Re_3 on Si(100)-(2×1) fully terminated by H at one H per dimer atom, lowest energy found, reactions with the surface allowed; r2SCAN+rVV10 (remark: this method missed its lab check; may include a change of the surface itself; an atom lies within the surface; it reacts with the surface, and a lower structure may well be missing); energy per atom relative to the bulk metal: 2.37 eV; binding energy per atom against free atoms (positive if bound): 5.59 eV
a 2-atom Fe cluster on β-Si3N4(10-10) with 4.5 NH2 and 4.5 NH per nm², lowest form found, unreacted with the surface; PBEsol (remark: the same calculation in r2SCAN+rVV10 missed its lab check; the flat form isn't level); energy per atom relative to the bulk metal: 3.29 eV; binding energy per atom against free atoms (positive if bound): 2.36 eV
Mo_4 on clean monoclinic WO$_3$(001), best structure from the search, no reaction with the substrate; rev-vdW-DF2 (remark: the same calculation in r2SCAN+rVV10 missed its lab check; an atom lies within the surface); energy per atom relative to the bulk metal: 1.67 eV; binding energy per atom against free atoms (positive if bound): 5.09 eV; energy to split into adsorbed clusters of 2 and 2 atoms: 0.42 eV
a 5-atom Mg cluster on α-cristobalite SiO2(101) with 2.4 OSiMe3 and 2.4 OH per nm², lowest form found, unreacted with the surface; r2SCAN+rVV10 (remark: this method missed its lab check; may include a change of the surface itself; an atom lies within the surface; rests on an intact structure that is metastable against reacting with the surface); energy per atom relative to the bulk metal: 1.25 eV; binding energy per atom against free atoms (positive if bound): 0.56 eV; energy to split into adsorbed clusters of 3 and 2 atoms: 1.11 eV
a 4-atom Ta cluster on bare rutile TiO2(110), lowest form found, unreacted with the surface; PBEsol (remark: the same calculation in r2SCAN+rVV10 missed its lab check; rests on an intact structure that is metastable against reacting with the surface; depends on the slab's thickness); energy per atom relative to the bulk metal: 1.54 eV; binding energy per atom against free atoms (positive if bound): 7.39 eV; energy to split into adsorbed clusters of 2 and 2 atoms: 1.24 eV